Computed values

According to PET-OMat-S (machine-learned potential), w-boron nitride [P6_3mc, No. 186] (under biaxial strain of +0.8% in the (10-10) plane) has an E_strain of 2.280 meV per atom and a half-trace of the in-plane stress tensor (compression negative) of 7.506 GPa.
According to rigid-ion Morse (force field), Ti2GeO6 [C222, No. 21] (+2.4% strain along the [100] axis, no transverse cell relaxation) has an E_strain of 4.232 meV per atom and a uniaxial stress σ (positive in tension) of 3.055 GPa.